Calculated properties

When an Y dopant on an Al site next to a N interstitial in AlN (aluminium nitride) (charge 0, spin 1/2, about Cs symmetry, nucleus: Al with 5 N at 1.88 to 1.91 Å, 1.9 Å from the atom with the most spin) is calculated with DD-PBE0 on HSE06 geometries, the ²⁷Al quadrupolar coupling constant is 7.54 MHz and the site spin magnetisation (Voronoi-cell integration) is -0.005 electrons.
When the Ni interstitial in corundum (aluminium oxide) (charge +1, spin 1/2, about Ci symmetry, nucleus: Al with 6 O at 1.84 to 1.97 Å, 3.67 Å from the atom with the most spin, mean of 2 alike) is calculated with DD-PBE0 on HSE06 geometries, the ²⁷Al quadrupolar coupling constant is 2.10 MHz and the site spin magnetisation (Voronoi-cell integration) is 0.001 electrons.